Computed values

1. tetragonal Pt$_3$ZrMg$_2$ (space group P4/mmm), Hf substituting for Zr (Hf$_{\mathrm{Zr}}$), 1 of 4 replaced: PBEsol average DOS within approximately ±0.4 eV of the Fermi level 0.502 states/eV per atom
2. trigonal PdCoSb$_2$ (space group P$\bar{3}$m1): optB86b-vdW average DOS within approximately ±0.4 eV of the Fermi level 0.630 states/eV per atom
3. rhombohedral SnSi$_3$CGe$_3$ (space group R3m), In substituting for Sn (In$_{\mathrm{Sn}}$), 1 of 4 replaced: MS1 average DOS within approximately ±0.4 eV of the Fermi level 0.118 states/eV per atom
4. cubic Cu$_4$PtMg (space group F$\bar{4}$3m), neutral Cu monovacancy (V$_{\mathrm{Cu}}$), 24-atom supercell: HSE06 average DOS within approximately ±0.4 eV of the Fermi level 0.267 states/eV per atom
5. monoclinic Pd$_5$Pt$_2$ (space group C2/m), neutral Pt monovacancy (V$_{\mathrm{Pt}}$), 28-atom supercell: N12 average DOS within approximately ±0.4 eV of the Fermi level 1.700 states/eV per atom
6. tetragonal Pt$_3$TaCa$_2$Si$_4$ (space group P$\bar{4}$m2), neutral Ta monovacancy (V$_{\mathrm{Ta}}$), 40-atom supercell: HISS average DOS within approximately ±0.4 eV of the Fermi level 0.316 states/eV per atom
7. trigonal SnIn$_4$Ag$_3$ (space group P3m1): HSE12 (remark: doubtful) average DOS within approximately ±0.4 eV of the Fermi level 0.312 states/eV per atom
8. tetragonal Ni$_2$Rh$_5$ (space group I4/mmm), neutral Ni on the Rh site (Ni$_{\mathrm{Rh}}$) (site 3 of 3), 35-atom supercell: r2SCAN average DOS within approximately ±0.4 eV of the Fermi level 1.282 states/eV per atom, spin polarisation near the Fermi level -18.27 %, total spin magnetic moment of the cell 16.45 Bohr magnetons, largest local spin magnetic moment μ$_{spin}$ 0.934 Bohr magnetons
9. NbO-type MoN: HSE06 average DOS within approximately ±0.4 eV of the Fermi level 0.275 states/eV per atom
10. Pd2Au8Al (space group C2/m): r2SCAN average DOS within approximately ±0.4 eV of the Fermi level 0.336 states/eV per atom
11. Hf2Zr3C2N3 (space group Cm), neutral Zr vacancy (next to 3 C and 3 N), 30-atom cell: r2SCAN-L average DOS within approximately ±0.4 eV of the Fermi level 0.226 states/eV per atom
12. tetragonal Al$_3$Pd$_4$La$_2$Si (space group P$\bar{4}$m2): HSEsol average DOS within approximately ±0.4 eV of the Fermi level 0.494 states/eV per atom
13. rhombohedral Sn$_3$Se$_4$ (space group R$\bar{3}$m), neutral interstitial O atom (O$_{\mathrm{i}}$), 28-atom supercell: optPBE-vdW average DOS within approximately ±0.4 eV of the Fermi level 0.383 states/eV per atom
14. orthorhombic NbTaHf$_2$Ge$_2$ (space group Immm), Ti substituting for Hf (Ti$_{\mathrm{Hf}}$), 1 of 10 replaced: PBEsol average DOS within approximately ±0.4 eV of the Fermi level 0.484 states/eV per atom
15. monoclinic W$_3$NbSe$_6$Te$_2$ (space group Pm), Mo substituting for W (Mo$_{\mathrm{W}}$) (site 1 of 3), 1 of 6 replaced: HISS average DOS within approximately ±0.4 eV of the Fermi level 0.176 states/eV per atom
16. monoclinic Ta$_3$NbC$_2$ (space group C2/m): r2SCAN average DOS within approximately ±0.4 eV of the Fermi level 0.276 states/eV per atom